Calculated properties

gas-phase reaction e + NiOCl → NiO + Cl⁺ + 2e; ωB97M-V//ωB97X-D3(BJ) (remark: not checked against measurements); thermochemical threshold energy at 0 K 16.58 eV
second transition state in the aqueous cleavage of the Si-N bond of Si(NH2)F2-N(SiH3)2 (a cluster model of silicon nitride) by HF with H3O⁺, 3 further explicit waters, etchant at 1 mol/L, its parts already together, associative path; at this point: Si-O forms; B3LYP-D4/C-PCM; Si-N distance (bond to the leaving group) 1.724 Å; magnitude of the imaginary frequency 72 cm-1; Si-O distance (forming bond) 2.951 Å; angle between the forming bond and the bond to the leaving group 174 degrees
clean Co(0001), Cl atom (bonded to 3 Co of the surface; one of 2 alike) of reacted BCl3 (split into BCl (on Co) and 2 × Cl (on Co)), adsorbate coverage of 1.19 per nm²; r²SCAN on r²SCAN+rVV10 geometries (remark: other products may be lower); Bader charge of Cl (ground state) -0.54 e; Bader charge of Cl (with the core hole, counting its charge) -0.04 e; adsorbate's gain of Bader electrons with the core hole (which overstates the charge transfer) 0.57; range of the initial-state Cl 2p3/2 shifts over the like atoms (highest less lowest) 0.05 eV
amorphous InGaZnO4 of low density (4.75 g/cm³), O atom (bonded to 1 In and 2 Ga at 1.81 to 2.07 Å), defect-free, quenched sample 4; r²SCAN with semicore states (remark: such values missed their lab check; a learned potential made the glass); quadrupole coupling C_Q of ¹⁷O 6.04 MHz